First-principles data

LiGaO2 (P4/mmm), -1.6% uniaxial strain along [001] by DFT-LDA (remark: doubtful) -> hole mass (harmonic mean over directions) 1.133 m_e